1. LiNaGa2S4 in I-4: DFT-HSE06 (remark: doubtful: two programs disagree under PBEsol) ⟨d_NN⟩ 2.363 Å, lattice constant c 9.879 Å, mean interatomic distance between gallium and its 4 nearest neighbouring atoms 2.287 Å
2. ZnTiO3 in P-1, +2% biaxial strain in (001), no Poisson relaxation: DFT-r2SCAN ⟨d_NN⟩ 1.854 Å, d_min(O–first shell) 1.764 Å, longest center-to-vertex distance in the O coordination polyhedron 2.263 Å
3. Sb3Se2 in R-3m, same cell size and shape as Sb3Te2: DFT-r2SCAN ⟨d_NN⟩ 2.899 Å, mean Se-site bond distance (CN = 6) 3.340 Å
4. 1T-SnSe2 in P-3m1, +3.38% shear strain between [11-20] and [0001]: HSE06+D3 ⟨d_NN⟩ 2.693 Å, d_min(Se–first shell) 2.693 Å, longest center-to-vertex distance in the Se coordination polyhedron 2.704 Å
5. 211 MAX phase V2AlC, -1.5% biaxial strain in (11-20), no Poisson relaxation: DFT-r2SCAN ⟨d_NN⟩ 2.162 Å, d_min(Al–first shell) 2.682 Å, longest center-to-vertex distance in the Al coordination polyhedron 2.886 Å
6. VPd7 in I4/mmm, ε = +2% along [110], all other strain components zero: DFT-r2SCAN ⟨d_NN⟩ 2.702 Å, d_min(V–first shell) 2.681 Å, longest center-to-vertex distance in the V coordination polyhedron 2.817 Å
7. Al3PSb2 in I-4m2, +1% biaxial strain in the (110) plane, other dimensions held: DFT-r2SCAN ⟨d_NN⟩ 2.562 Å, d_min(Al–first shell) 2.470 Å, longest center-to-vertex distance in the Al coordination polyhedron 2.655 Å
8. Y2FeZnO6 in R-3, same cell size and shape as La2FeZnO6: DFT-PBEsol ⟨d_NN⟩ 1.985 Å, mean Y-site bond distance (CN = 9) 2.575 Å